Calculated properties

Q: What does GGA-PBEsol give for the In_{Ga} defect in rhombohedral GaZnAsS (space group R3m, No. 160) (substitution level 1/13)?
A: The theoretical largest spacing between adjacent energy levels near the Fermi level is 0.816 eV and the theoretical highest occupied to lowest unoccupied eigenvalue gap is 0.816 eV.